| compound | space group | method | remark | energy relative to the ordered P2/c structure [meV atom⁻¹] |
|---|---|---|---|---|
| ZnWO4 (zinc tungstate) | C2 | WC | doubtful: it includes the strain energy of another functional's geometry | 152.7 |